Simulation summary

C3Nb2Y2 (P-1), neutral C-site vacancy (next to 2 Nb), 35 atoms per supercell / GGA-PBEsol / D(E) averaged from about 0.4 eV below to about 0.4 eV above E_F 0.571 states/eV per atom
AgBO2 (silver metaborate) (C2/c), (001) face, 7.6 Å thick film / HSE / calculated lowest direct bandgap 3.759 eV